Computed values

Zr$_5$C$_4$O [No. 166]
functional: DFT-PBEsol
volume: 12.6 Å³ per atom

Cs$_4$MgCdSn$_2$ [No. 12], C2/m ordering, 33% unlike pairs
functional: PET-OMAD-S (machine-learned potential)
volume: 44.2 Å³ per atom

CrHg$_3$ [No. 139]
functional: DFT-PBEsol
remark: not the ground state
volume: 20.1 Å³ per atom

KRb3Li4Te4 [I4mm, No. 107], -1.5% biaxial strain in the (001) plane
functional: PET-MAD-S 1.6+D3(BJ) (machine-learned potential)
volume: 30.2 Å³ per atom

BaSBr [No. 71]
functional: DFT (r2SCAN)
volume: 35.5 Å³ per atom

MoPt [No. 51], under biaxial strain of +1.5% in the (001) plane
functional: mBEEF
volume: 15.0 Å³ per atom

Ge$_2$H$_6$O$_2$S [No. 63]
functional: rVV10
volume: 13.7 Å³ per atom

SnSi2 [Pmna]
functional: PET-OMat-S (machine-learned potential)
volume: 24.5 Å³ per atom